| crystal | symmetry | method | longitudinal speed of sound in a polycrystal [km/s] | transverse speed of sound in a polycrystal [km/s] | elastic Debye temperature [K] |
|---|---|---|---|---|---|
| Ta4Ni7Ir | C2/m | PBEsol | 5.014 | 2.445 | 347.6 |